Calculated properties

hybrid DFT (HSE06) gives orthorhombic perovskite VCaO₃ an energetic preference for ferromagnetism over the lowest-lying alternative ordering of -22 meV per magnetic atom.